Si2GeO6 (C222); DFT (PBEsol) (remark: doubtful: the cell and its end members may not have kept one structure); ΔE<sub>mix</sub> vs. P6222 SiO<sub>2</sub> and P6222 GeO<sub>2</sub>: 4.004 meV/atom